KLaHfNbO6 [F-43m, No. 216], at 4.5 GPa by DFT-PBEsol -> density of states within about 0.2 eV of the Fermi level 0.237 states/eV per atom